Q: What does LAK on r2SCAN geometries give for an O atom (bonded to 1 In and 2 Ga; 3.12 Å from the defect) at an O vacancy (charge 0; the missing O was bonded to 1 In and 2 Ga; nearest metals Ga at 1.7 Å, In at 1.9 Å, Ga at 2.4 Å, In at 3.3 Å and Ga at 3.4 Å) in amorphous InGaZnO4 generated with a cooling rate of 3 K/ps (remark: such values missed their lab check; a learned potential made the glass)?
A: The ¹⁷O quadrupole coupling constant (C_Q) is 5.26 MHz.